DFT results

[rev-vdW-DF2] formation of CH3O* and H* from CH3OH* on the Rh(111) slab with Cp preadsorbed at a surface density of 1.9 nm⁻², slab area 1.57 × 10⁻¹⁴ cm² per cell (remark: this method missed its lab check on clean surfaces' barriers; it binds differently on the clean surface; the clean surface's cell may differ in width): energy of the transition state less that on the clean surface, both relative to the gas = -0.04 eV
[optB88-vdW//rev-vdW-DF2] CH3OH* → CH2OH* + H* step on the (10-15) facet of Ru precovered with 1.2 DMBD per nm², 1.69 nm² cell, dmbd: 2,3-dimethylbutadiene (remark: the same calculation in rev-vdW-DF2 missed its lab check on clean surfaces' barriers; the clean surface's cell may differ in width): energy of the transition state less that on the clean surface, both relative to the gas = 0.01 eV
[optB88-vdW//rev-vdW-DF2] surface reaction MoCl5_ads → MoCl4_ads + Cl_ads on Mo(321) with 5.4 × 10¹⁴ cm⁻² of preadsorbed Si, slab area 1.11 × 10⁻¹⁴ cm² per cell (remark: the same calculation in rev-vdW-DF2 missed its lab check on clean surfaces' barriers; the clean surface was searched harder than the layer; the clean surface's value is doubtful): energy of the transition state less that on the clean surface, both relative to the gas = 2.77 eV
[rev-vdW-DF2] step CH3CH2OH* → CH3CH2O* + H* on hfac-precovered Ir(111) (1.9 hfac/nm²), 1.61 nm² cell, hfac: hexafluoroacetylacetonate (remark: this method missed its lab check on clean surfaces' barriers; the clean surface's cell may differ in width): energy of the transition state less that on the clean surface, both relative to the gas = 0.02 eV